First-principles data

With DFT (r2SCAN), we obtain for Sc on Si's site in 4H-SiC (P63mc) (in its lowest form at each charge) (remark: not checked against measurements) a (-/0) level relative to the valence band maximum of 0.25 eV, a pressure coefficient of ε(0/-1) − EV of 3 meV/GPa and a rate of change with pressure of EC − ET for the (0/-1) level of -1 meV/GPa. Experiment gives SiC (6H, P63mc) a defect level above the valence band of 0.55 eV (for Sc, acceptor, thermal ionisation energy, one of two values, Hall or admittance spectroscopy).
Calculations on octafluorocyclobutane adsorbed on bare rutile TiO2(110) (undissociated, 0.87 molecules/nm²) with r2SCAN+rVV10 yield an adsorbate charge state from Bader charge analysis (net charge, electron gain negative) of -0.01 e and a vacuum level shift ΔE_vac due to adsorption of -0.44 eV.
Calculations on [Si(C2H4NO2)(OH)3] in aqueous solution (trigonal bipyramidal, singlet, ligand bound by 1 O on N and 1 carbonyl O, protonated at amide N; ligand, in any protonation state: acetohydroxamate) with ωB97M-V/SMD//B3LYP-D4 with 12 explicit outer waters yield a combined IAO charge of all outer-sphere H2O molecules of -0.02 e.
With TASK on r2SCAN geometries, we obtain for indium-doped P6₃mc ZnO with 2.08% substitution on the zinc sublattice (8.8×10²⁰ dopant atoms/cm³) (periodic neutral impurities, r2SCAN lattice of the undoped host, spin-orbit coupling neglected) (remark: not checked against measurements) a shift of the valence band maximum on doping, referenced to the host atomic cores of -0.013 eV, an unfolded spectral weight of the valence band maximum of 96 %, an In contribution to the valence band maximum of 0.1 %, a shift of the conduction band minimum on doping, referenced to the host atomic cores of -0.157 eV, an unfolded weight at the conduction band edge Ec of 98 % and an In contribution to the conduction band minimum of 5.1 %.
Calculations on the gas-phase reaction GeH3(NHMe) → GeH3 + NHMe with a collision-limit estimate on ωB97M-V//PBE0-D3(BJ) (remark: not checked against measurements) yield a log10 of the upper-bound first-order rate constant (s⁻¹) in the high-pressure limit at 200 °C of -16.6, a log10 of the upper-bound first-order rate constant (s⁻¹) in the high-pressure limit at 300 °C of -10.6 and a log10 of the upper-bound first-order rate constant (s⁻¹) in the high-pressure limit at 400 °C of -6.3.
Calculations on a Zn atom (neighbours O at 1.95, 2.00, 2.05 and 2.29 Å; nearest metal Ga at 2.75 Å; 1.85 Å from the defect) at an O vacancy (charge +1; the missing O was bonded to 1 Ga and 3 Zn; nearest metals Ga at 1.8 Å, Zn at 1.9 Å, Zn at 2.1 Å, Zn at 2.6 Å and Ga at 3.1 Å) in amorphous indium gallium zinc oxide with an atomic ratio of In:Ga:Zn = 1:3:6 with DFT (r2SCAN) (remark: not checked against measurements; a learned potential made the glass; the isotropic part lacks core polarization; this form is never the stable one in HSE06) yield an isotropic ⁶⁷Zn hyperfine coupling constant of 228 MHz, a principal ⁶⁷Zn hyperfine coupling constant of smallest magnitude of 219 MHz, a ⁶⁷Zn hyperfine principal value (intermediate in magnitude) of 222 MHz and a principal ⁶⁷Zn hyperfine coupling constant of largest magnitude of 244 MHz.
Calculations on BH2Br(ads) → BHBr(ads) + H(ads) on the W(110) surface with harmonic transition-state theory on r2SCAN+rVV10//rev-vdW-DF2 (remark: the same calculation in rev-vdW-DF2 missed its lab check on barriers) yield a log₁₀ of the forward rate constant kf (s⁻¹) at 200 °C of 9.6, a log₁₀ of the forward rate constant kf (s⁻¹) at 300 °C of 10.3, a log₁₀ of the forward rate constant kf (s⁻¹) at 400 °C of 10.9, a log10 kb (s⁻¹ per site, unit coverages) at 300 °C of 7.6 and a log10 of the reaction probability per gas-surface collision at 300 °C of 0.0.
Calculations on the 16-cation-layer free-standing (110) slab of NaCl-type GaN (Fm-3m) (zero adsorbate coverage) with r2SCAN+rVV10 (remark: not checked against measurements) yield a vertical distance from cation layer 7 to cation layer 8, counted from the surface and averaged over the upper and lower faces of 1.509 Å and a vertical distance from cation layer 8 to cation layer 9, counted from the surface and averaged over the upper and lower faces of 1.474 Å.
With DFT (r2SCAN), we obtain for orthorhombic CaPdCd (Pnma) (b is the shortest and c the longest lattice vector) an a of 7.282 Å, a b-axis lattice constant of 4.310 Å and a c-axis lattice parameter of 8.529 Å.
Calculations on Nb substituting for one Si atom in the top layer of the Ni/Si-terminated NiSi(111) surface (c > a > b cell setting) with BEEF-vdW on rescaled rev-vdW-DF2 geometries (remark: the same calculation in rev-vdW-DF2 missed its lab check on pure metals) yield an E_f(Nb_Si) with respect to solid Nb and Si of 1.13 eV and a ΔE_seg (this site minus the equivalent site at 4.9 Å depth) of -0.38 eV.
With DFT (r2SCAN), we obtain for an interstitial O2 molecule in amorphous In-Ga-Zn oxide (In:Ga:Zn = 3:1:2) (charge 0, as a triplet O2 molecule, with O bonded to In at 2.64 Å, and O bonded to In at 2.53 Å, In at 2.59 Å) (remark: a learned potential made the glass) a bond length d(O-O) of 1.226 Å, a maximum harmonic wavenumber ν̃_max of the defect atoms, host held fixed of 1422 1/cm and a mean Bader charge on those oxygen atoms of -0.15 e.
Calculations on gaseous SiMe2(OtBu) (name: (tert-butoxo)dimethylsilicon) with ωB97M-V//ωB97X-D3(BJ) yield a cation relaxation energy (E_relaxed − E_neutral geometry) of -1.28 eV and an anion energy change on optimisation from the neutral molecule's geometry of -0.61 eV.
Calculations on LiNbO3 (R3c) (LiNbO3-type structure, in shear on (0001) along [-1100], other stresses relaxed) with DFT (r2SCAN) yield a shear component of the Cauchy stress at an imposed shear strain of 1.4% of 0.84 GPa, a shear component of the Cauchy stress at an imposed shear strain of 3.5% of 2.22 GPa, a shear component of the Cauchy stress at an imposed shear strain of 7% of 4.78 GPa, a shear component of the Cauchy stress at an imposed shear strain of 10.5% of 7.26 GPa, a shear component of the Cauchy stress at an imposed shear strain of 14% of 9.39 GPa and a shear component of the Cauchy stress at an imposed shear strain of 17.5% of 10.8 GPa.
With harmonic transition-state theory on RPBE//rev-vdW-DF2, we obtain for Ta(CH3O)2* + H* → Ta(CH3O)* + CH3OH* on the N-terminated ε-TaN(10-11) surface (remark: the saddle is only one stage's, and another may be higher; DFT didn't follow the whole path) a log₁₀(k1/s⁻¹), forward step, per site with θ = 1 for each adsorbed reactant, T = 200 °C of -12.0, a log₁₀(k1/s⁻¹), forward step, per site with θ = 1 for each adsorbed reactant, T = 300 °C of -7.4, a log₁₀(k1/s⁻¹), forward step, per site with θ = 1 for each adsorbed reactant, T = 400 °C of -4.2 and a log10 kb (s⁻¹ per site, unit coverages) at 300 °C of 6.2.
With ωB97M-V//ωB97X-D3(BJ), we obtain for the gas-phase dissociation Zr(NH2)2(NMe2)⁻ → Zr(NH2)(NMe2) + NH2⁻ (remark: not checked against measurements; a ground state's spin is unsure; spin-contaminated) an energy change on dissociation at 0 K of 3.91 eV.
With r2SCAN+rVV10, we obtain for the etch step (*Ge)(*GeH)(*Si)Si(OH) + HBr(g) → (*Ge)(*GeH)(*Si)SiBr + H2O(g) (HBr replacing OH) on Si0.5Ge0.5(100), with OH on each dimer's Si and H on its Ge, on alternate sides of the row (at the Si that starts bonded to O at 1.66, Si at 2.36, Ge at 2.40 and Ge at 2.47 Å, whose 1.66 Å bond breaks, 1.22 nm² cell) (remark: not checked against measurements; one random arrangement of the alloy) an E_ads of the reactant (negative if bound) of -0.47 eV, an overall reaction energy (isolated reactants to isolated products) of -0.30 eV, an energy change on forming the adsorbed products from the separated reactants of -0.71 eV and a desorption energy of the gas-phase product of 0.41 eV.
With hybrid DFT (HSE06), we obtain for interstitial O in amorphous In-Ga-Zn-O with an In:Ga:Zn atomic ratio of 2:1:1 (site forming a peroxide in charge state 0, one O bonded to Ga (2.09 Å) and In (2.29 Å), the other to two In (2.18 and 2.19 Å), Fermi level at the CBM, relative to ½O2) (remark: a learned potential made the glass; not checked against measurements, and a related check on crystals missed; one site in one model) an E_form, charge state 0 of 0.87 eV and an E_form, charge state -2 of -0.72 eV.
With hybrid DFT (HSE06), we obtain for a P vacancy defect in zinc-blende gallium monophosphide (lowest-energy configuration for each charge state) (remark: not checked against measurements) an isotropic elastic dipole in charge state +3 with the Fermi level at the VBM (positive for lattice expansion) of 12.2 eV.
Calculations on the aqueous cleavage of the Si-O bond of Si(OH)-O at a corner of the cage Si4O6, whose other corners bear H (a cluster model of SiO2) by HF (explicit solvation by 3 further H2O, 1 mol dm⁻³ etchant, by an associative mechanism) with r2SCAN-D4/SMD//B3LYP-D4 (remark: this method missed its lab check) yield a Gibbs free energy of association of the separated reactants into the reactant complex at 25 °C of 17.7 kJ/mol, a Gibbs energy of activation Δ‡G for TS1 measured from the isolated reactants (formation of the Si-F bond, 25 °C) of 38.5 kJ/mol, a Gibbs free energy of the intermediate (adduct) relative to the separated reactants at 25 °C of 19.0 kJ/mol and a Gibbs free energy of the product complex relative to the separated reactants at 25 °C of -69.4 kJ/mol.
With HSE06 (relaxed in HSE06), we obtain for a-InGaZnO (In:Ga:Zn = 4:2:3) with one O atom replaced by F (O site, original bond lengths 1.94 Å (Zn) and 2.12, 2.24, 2.28 Å (In), Fermi energy at the CBM, relative to ½F2 and ½O2) (remark: a learned potential made the glass; not checked against measurements; one site in one model) an E_form, charge state +1 of -1.07 eV and an E_form, charge state -1 of -0.21 eV.
With r2SCAN+rVV10, we obtain for the tetragonal (P42/nmc) phase of Hf0.5Zr0.5O2 with cation-site Y on 3.12% of cation sites and anion-site H on 1.56% of anion sites (fully relaxed, single Zr16Hf15YO63H SQS) an Y effective coordination number of 7.6, a mean interatomic distance from Y to its bonded neighbors of 2.269 Å, a Hf effective coordination number of 6.6, a mean interatomic distance from Hf to its bonded neighbors of 2.138 Å, a Zr effective coordination number of 6.7 and a mean interatomic distance from Zr to its bonded neighbors of 2.155 Å.
Calculations on interstitial H in CaF2 (Fm-3m) (in its lowest form at each charge) with DD-r2SCAN (remark: not checked against measurements) yield a (-/+) level relative to the valence band maximum of 8.30 eV, a pressure coefficient of ε(+1/-1) − EV of 5 meV/GPa and a rate of change with pressure of EC − ET for the (+1/-1) level of 65 meV/GPa.
With RPBE + transition-state theory with r2SCAN vibrations, we obtain for interstitial vanadium in tetragonal vanadium trialuminide (I4/mmm) (D0_22 structure) (remark: the same calculation in r2SCAN missed its lab check on diffusion in compounds; a lower path may exist) a lg D of the defect itself, ⊥ c, 300 °C, D in cm² s⁻¹ of -8.9.
Calculations on the reaction IrF6(g) + 3/2 SiHCl3(g) + 3/2 H2(g) → Ir(s) + 3/2 SiF4(g) + 9/2 HCl(g) with CCSD(T) with measured sublimation enthalpies yield a reaction enthalpy ΔH at T = 298 K of -12.53 eV.
Calculations on the band of the Ge-H stretch of GeH2 bonded to two Si (the higher in wavenumber of 2 such; one mode per cell) at the reacting site before the step Cl* + H* → HCl(g) (with one atom from each of two neighbouring top atoms that aren't dimerised (SiH-Cl and GeH-H); each site atom also has an outer H) on Si(001)-(2×1):H surface (termination intact outside the sites involved) (lateral cell size 2.4 nm²) with DFT (PBEsol) (remark: not checked against measurements; rough, from few k-points) yield an IR band intensity per simulation cell (sum over both field directions parallel to the surface) of 22 km/mol.
Calculations on the surface reaction HCOOH_ads → HCO_ads + OH_ads on Mo(110) with an O precoverage of 10.7 × 10¹⁴ atoms/cm² (simulation cell of 1.12 nm² in the surface plane) with rev-vdW-DF2 (remark: not checked against measurements; the layer rearranges into a lower form than its reference; the layer has a lower arrangement that the search missed) yield a ΔrE for separately adsorbed species of -1.52 eV.
With rev-vdW-DF2, we obtain for HN(CH3)2 on the Si-terminated (10-12) surface of TaSi2 a ΔE_ZPE upon adsorption of 0.08 eV, a sum of net atomic Bader charges over the adsorbate of 0.02 e, a work function change upon adsorption at one adsorbate per 1.53 nm² of -0.90 eV and a highest adsorbate normal-mode frequency (harmonic approximation) of 3299 1/cm.
With PBE0-D3(BJ), we obtain for gaseous Al(CH3CH(CH3)O)Cl2 a permanent dipole moment of 2.24 D, a HOMO energy of -8.49 eV, a calculated HOMO/LUMO gap, ΔE(H-L) of 7.48 eV, an E_ZPE of 268.0 kJ/mol and a molar entropy in the standard state at 298 K of 407 J/(mol K).
With DFT (r2SCAN), we obtain for cubic aluminium (Fm-3m) (stretched along [111], otherwise unconstrained) a smallest Christoffel matrix eigenvalue ρv² over all directions at 12.5% tensile strain of 13.8 GPa and a smallest Christoffel matrix eigenvalue ρv² over all directions at 15% tensile strain of 9.8 GPa.
With r2SCAN+rVV10, we obtain for V/InSe monolayer with one upper-face Se monovacancy (one V atom, no substrate) (remark: this method missed its lab check) a maximum binding energy over all sites, relative to the free atom (positive = bound) of 3.90 eV, a transition-state energy for penetration relative to the free atom of -2.22 eV, an energy at the most stable site relative to bulk V of 1.01 eV, a saddle-point energy for V permeation through the sheet, relative to bulk V of 2.69 eV, a relative energy of the deepest site (zero: adatom on pristine sheet) of -2.44 eV and a transition-state energy of through-layer migration, adatom on the pristine layer as reference of -0.76 eV.
With DD-r2SCAN, we obtain for Sb at the Al position in corundum (aluminum(III) oxide) (total magnetic moment 1 μB for q = -3 and 0 μB for q = -4, metastable configuration at q = -3) (remark: one charge is never the lowest (negative U); an unsure charge correction; the carrier changes its orbital on the way; such barriers missed their lab check, and real ones can be far lower) a classical thermal barrier for electron capture from the 1D configuration-coordinate model, starting charge state -3 of 0.02 eV and an electron capture barrier from Marcus theory (initial charge state -3) of 0.03 eV.
With rev-vdW-DF2//r2SCAN+rVV10, we obtain for the reaction [C2H3O2]* + RuCpEt(CO)2 → [C2H3O2]Ru(C5H5)Et(CO)* + CO (RuCpEt(CO)2 = dicarbonyl(cyclopentadienyl)(ethyl)ruthenium) at a full inhibitor layer of acetic acid (bound by AcOH + NH2* → C2H3O2* + NH3; 4.3 per nm²), less one molecule per cell, on amorphous Si3N4 with 4.3 NH2 and 4.3 NH per nm² (1.16 nm² cell) (remark: not checked against measurements; an unconfirmed saddle; its edge-sharing tetrahedra may be unusually reactive; one patch of a glass that a learned potential made; the slab has a lower form) an energy of the transition state with respect to the separated reactants of 1.79 eV and a surface reaction barrier starting from the adsorbed state of 2.51 eV.